When Cd2Sn2As3P in Fmm2 is calculated with DFT-HSE06 (remark: doubtful: it includes the strain energy of another functional's geometry), the energy of mixing from CdSnAs2 and CdSnP2 in the P-4m2 structure is 2.504 meV/atom.